Calculated properties

Crystal; Case; Theory; Remark; Sc–F nearest-neighbour bond length for charge +1 [Å]; off-center displacement of Sc (charge state +1) [Å]; Sc–F nearest-neighbour bond length for charge 0 [Å]; off-center displacement of Sc (charge state 0) [Å]; Sc–F nearest-neighbour bond length for charge -1 [Å]; off-center displacement of Sc (charge state -1) [Å]
rhombohedral aluminium trifluoride; Sc_Al center; DD-RSH-CAM; this charge state isn't settled; 1.87; 0.27; 1.95; 0.00; 2.05; 0.00